First-principles data

Within r2SCAN, Sr2Pt3AuGe4 (P-4m2) is found to have an imaginary part of the dielectric constant due to interband transitions at 0.5 eV of 52, an imaginary part of the dielectric constant due to interband transitions at 0.75 eV of 44, an imaginary part of the dielectric constant due to interband transitions at 1 eV of 38, an imaginary part of the dielectric constant due to interband transitions at 1.25 eV of 24, an imaginary part of the dielectric constant due to interband transitions at 1.5 eV of 20 and an imaginary part of the dielectric constant due to interband transitions at 2 eV of 12.

Within r2SCAN, Cs2HfW3O12 (C2) is found to have an O 2p electron count per atom (filled states) of 4.9 and a barycentre of the filled part of the O 2p band referenced to the valence band edge Ev of -2.17 eV.

Within r2SCAN, La3Rh2Al4 (C2/m, No. 12) is found to have a La-5d N(EF) per eV per La atom of 0.97, a La-4f N(EF) per eV per La atom of 0.081, a Rh-4d N(EF) per eV per Rh atom of 0.38 and an Al-3p N(EF) per eV per Al atom of 0.37.

Within r2SCAN, Sc6FeS2 (P-62m) is found to have a Re(ε) at 633 nm of 1.2 and an Im(ε) at 633 nm of 16.

Sc3Zn4Ga4 (Immm) was studied in r2SCAN, where its Sc-3d N(EF) per eV per Sc atom equals 1.02, its Zn-3d N(EF) per eV per Zn atom equals 0.016, its Ga-4s N(EF) per eV per Ga atom equals 0.018 and its Ga-4p N(EF) per eV per Ga atom equals 0.28.

V6FePt (Pm-3) was studied in r2SCAN, where its formation energy equals -0.30 eV per atom.

SrCuVSe3 (P21/m) was studied in r2SCAN, where its formation energy equals -1.23 eV per atom.

ZrV6Sn6 (P6/mmm, No. 191) was studied in r2SCAN, where its zirconium site moment equals -0.08 μB.